DFT results

formula, case, theory, remark, initial-state O 1s binding-energy shift (relative to its element's mean in the defect-free film) [eV], initial-state O 1s binding-energy shift (relative to the same atom without the defect) [eV]
InGaZnO4 in the amorphous phase, "O atom (bonded to 1 In, 1 Ga and 2 Zn; 3.01 Å from the defect) at an O vacancy (charge 0; the missing O was bonded to 1 In and 2 Ga; nearest metals Ga at 1.6 Å, Ga at 1.8 Å, In at 2.3 Å, Zn at 2.9 Å and Zn at 3.0 Å)", r2SCAN, not checked against measurements; a learned potential made the glass; with the core hole its sign may differ, 0.33, -0.05